3R-WS2 (space group R3m), sheet, 2 layers by r²SCAN+rVV10 (remark: doubtful) → electron affinity 3.89 eV
gallium(III) selenide, (010)-oriented film, ~12 Å thick, outermost Se replaced by Te by HSE06@PBE → electron affinity 3.73 eV
SnSSe (space group P3m1), two-dimensional crystal, 4-layer slab by HSE06 (remark: doubtful) → electron affinity 5.37 eV
hexagonal zinc telluride(10-10) (space group P6_3mc), 11.1 Å slab by HSE06@PBE → electron affinity 3.06 eV [measured: ZnTe (F-43m): electron affinity = 3.5 eV (approximate value)]
CaH4CdO4 (space group P2/m), two-dimensional crystal, 3-layer slab by revPBE+D3(BJ) → electron affinity 1.60 eV
Li2SnF6 (space group P-31m), (10-10) surface, 8.7 Å film by r²SCAN → electron affinity 2.82 eV
BeCd2SSe2(010) (space group Imm2), 12.3 Å slab by HSE06@PBE → electron affinity 3.82 eV
CsI3 (space group Pnma), (001) surface, 15.1 Å film by PBE → electron affinity 4.10 eV
Sn3ZnO4 (space group Amm2), two-dimensional crystal, 1 layer thick by PBE+D3(BJ) (remark: doubtful) → electron affinity 2.73 eV
orthorhombic thallium iodide, two-dimensional crystal, 1 layer thick by r²SCAN → electron affinity 2.17 eV [measured: TlI (Cmcm): electron affinity = 3 eV (p-type)]
ordered Ga0.5Al0.5Sb(11-20) (space group R3m), 4.4 Å slab by PBE → electron affinity 3.81 eV
diamond (carbon), (110)-oriented surface, H-terminated 18.9 Å slab by PBEsol → electron affinity 0.95 eV
As2Sb2Se3Te3 (space group Cm), two-dimensional crystal, 1 layer thick by PBE+D3(BJ) (remark: doubtful) → electron affinity 4.07 eV
pyrite iron disulfide(001) (space group Pa-3), 10.7 Å slab by PBE (remark: doubtful) → electron affinity 3.93 eV
arsenic nitride (space group Cmc2_1), two-dimensional crystal, 1 layer thick by RPBE → electron affinity 3.08 eV
In3NP2(11-20) (space group P3m1), 3.9 Å slab by HSE06 → electron affinity 3.47 eV
ordered HgSe0.5Te0.5(110) (space group Pmc2_1), 11.6 Å slab by r²SCAN+rVV10 → electron affinity 4.68 eV
tin disulfide, neutral sulfur-on-tin antisite in a sheet, 36 atoms per supercell by PBEsol → electron affinity 5.28 eV
silver indium sulfide(11-20) (space group R-3m), 7.6 Å slab by PBE → electron affinity 3.85 eV
CsCl-type cesium iodide(110), 16.5 Å slab by r²SCAN → electron affinity 1.13 eV [measured: CsI (Pm-3m): electron affinity = 0.1 eV]
In2SeS (space group Cm), sheet, 2 layers by vdW-DF-cx (remark: doubtful) → electron affinity 4.58 eV
BiSbSe2Te, two-dimensional crystal by PBE+D3 → electron affinity 4.63 eV
Sn2GeSi (space group R3m), (11-20) surface, 6.5 Å film, hydrogen-capped by PBE → electron affinity 3.63 eV
CsKSe(110) (space group F-43m), 5.7 Å slab by WC → electron affinity 1.28 eV